Simulation summary

Q: What does DFT-r2SCAN give for trigonal V3MnGa2C2 (P-3m1, #164) (P-3m1 order with 17% unlike pairs)?
A: The net magnetic moment μ is 0.35 μB per atom.

Q: What does BEEF-vdW give for monoclinic HfPt2Se4Te2 (Cm, #8)?
A: The V/N is 26.8 A^3/atom.

Q: What does PET-MAD-S 1.6 (machine-learned potential) give for CaHfN2 (I41/amd)?
A: The B0 is 170 GPa.

Task: estimate the r2SCAN+rVV10 result for trigonal Nb2VSnSe8 (P3m1, #156).
Answer: net magnetic moment μ 0.13 μB per atom

Q: What does PET-OMat-S (machine-learned potential) give for orthorhombic AgFe2GaTe4 (Fmm2, #42) (remark: not the ground state)?
A: The V/N is 30.0 A^3/atom.

Task: estimate the GAM result for orthorhombic MnFe5PtNi (Amm2, #38).
Answer: formation energy per atom -0.09 eV per atom

Q: What does DFT (LDA) give for Al4GaNP4 (Imm2) (+1% uniaxial strain along [001])?
A: The theoretical minimum direct band gap is 0.594 eV.

Task: estimate the MACE-MPA-0 (machine-learned potential) result for tetragonal Pd2AuSn (P4/mmm, #123).
Answer: B0 125 GPa

Task: estimate the DFT-r2SCAN result for monoclinic Ru7Al3 (C2/m, #12).
Answer: V/N 13.6 A^3/atom

Task: estimate the PET-MAD-S 1.6 (machine-learned potential) result for tetragonal BeZn4S3Se2 (I-4m2, #119).
Answer: C44 50.21 GPa, Hill-averaged Poisson ratio 0.280, longitudinal sound velocity vl (polycrystalline) 5.236 km s⁻¹, polycrystalline transverse sound velocity 2.893 km s⁻¹ and Debye temperature derived from elastic moduli 355.4 K

Q: What does DFT-r2SCAN give for rhombohedral NaBe2Zn2P3 (R-3m, #166) (R-3m order with 100% unlike pairs)?
A: The average electron effective mass is 0.43 m₀.

Task: estimate the DFT (LDA) result for triclinic Cu3P2O8 (P-1, #2) (remark: not the ground state).
Answer: net magnetic moment μ 0.13 μB per atom

Q: What does DFT-HSE06 give for RbRuS2 (C2/c) (at 3 GPa) (remark: doubtful: the average over energy may be far from the value at the Fermi level itself, and can even change the other way)?
A: The DOS within ~0.2 eV of EF is 0.176 states/eV per atom.

Q: What does DFT-r2SCAN give for hexagonal Nb3VO6 (P6_322, #182)?
A: The spin polarization P close to the Fermi level is 88.51 % and the largest atomic spin magnetic moment is 1.996 μB.

Task: estimate the DFT (LDA) result for hcp magnesium (P6_3/mmc, #194) (+3% biaxial strain in the (0001) plane, other dimensions held).
Answer: mean Fermi speed 10.31 10⁵ m/s and half-trace of the in-plane stress tensor (compression negative) 2.546 GPa

Q: What does MEAM (force field) give for tetragonal Co3Pt (I4/mmm, #139)?
A: The B0 is 212 GPa.

Q: What does r2SCAN+D3(BJ) give for monoclinic ordered PtS1.5Te0.5 (Pm, #6)?
A: The V/N is 20.1 A^3/atom.

Q: What does DFT-HSE06 give for tetragonal Al3B2Sb5 (I-4m2, #119) (-3% biaxial strain in the (001) plane)?
A: The V/N is 23.5 A^3/atom.

Task: estimate the WC result for tetragonal Co2PtGa3 (P4/mmm, #123).
Answer: theoretical band gap 0.00 eV

Task: estimate the DFT-r2SCAN result for tetragonal CdSe (cadmium selenide) (P4_2/mnm, #136) (+4.5% biaxial strain in the (100) plane, other dimensions held) (remark: doubtful: two programs disagree under PBEsol).
Answer: energy relative to the unstrained structure 36.58 meV atom⁻¹

Task: estimate the DFT-PBEsol result for cubic Ge2SiN4 (Fd-3m, #227) (-0.75% biaxial strain in the (001) plane).
Answer: ρ 5.846 g/cm³, average distance from each atom to its closest neighbor 1.845 Å, shortest bond length from N to its first coordination sphere 1.793 Å, maximum distance from N to its first-shell neighbors 1.996 Å and out-of-plane strain normal to (001) 0.585 %

Task: estimate the DFT-HSE06 result for TiTaIrCo5 (Pmm2).
Answer: formation energy per atom 0.03 eV per atom

Q: What does r2SCAN+D3(BJ) give for Sb4SSe3Te2 (R3m)?
A: The cell parameter a is 4.090 Å, the cell length c is 58.53 Å, the ρ is 5.941 g/cm³ and the average distance from each atom to its closest neighbor is 2.862 Å.

Q: What does DFT-HSE06 give for hexagonal Ni2SnSb (P-6m2, #187)?
A: The theoretical band gap is 0.00 eV.